First-principles data

When the cesium silver zirconium telluride CsAgZrTe3 (#63) is calculated with DFT (PBE), the mass per unit volume is 5.70 g/cc, the energy above the lowest-energy combination of other phases is 41 meV per atom, the E_coh is 3.57 eV atom⁻¹ and the total DOS at the Fermi energy is 0.09 per eV per atom.
We ran optB86b-vdW on AuIBr (#2) and found that its mass per unit volume is 7.32 g/cc, its energy above the lowest-energy combination of other phases is 8 meV per atom and its total DOS at the Fermi energy is 0.11 per eV per atom.
When BaBr2F8 (#97) is calculated with DFT (PBEsol), the mass per unit volume is 3.55 g/cc.
We ran r2SCAN meta-GGA on intermetallic RbPd3TlPb4 (#191) and found that its mass per unit volume is 9.28 g/cc, its energy above the lowest-energy combination of other phases is 39 meV per atom, its E_coh is 3.18 eV atom⁻¹ and its total DOS at the Fermi energy is 0.50 per eV per atom.
When the sodium nickel iron oxide Na2NiFeO4 (#13) is calculated with r2SCAN meta-GGA, the mass per unit volume is 4.60 g/cc, the energy above the lowest-energy combination of other phases is 41 meV per atom and the E_coh is 4.41 eV atom⁻¹.
We ran r2SCAN meta-GGA on NaTl3 (I4/mmm) and found that its mass per unit volume is 9.37 g/cc, its energy above the lowest-energy combination of other phases is 5 meV per atom, its E_coh is 1.93 eV atom⁻¹ and its total DOS at the Fermi energy is 0.50 per eV per atom.
We ran r2SCAN meta-GGA on the yttrium iron silicide Y2Fe9Si8 (#166) and found that its mass per unit volume is 5.95 g/cc, its E_coh is 5.01 eV atom⁻¹ and its total DOS at the Fermi energy is 0.49 per eV per atom.
We ran r2SCAN meta-GGA on half-Heusler LiMgBi (F-43m) and found that its mass per unit volume is 5.13 g/cc and its E_coh is 2.40 eV atom⁻¹.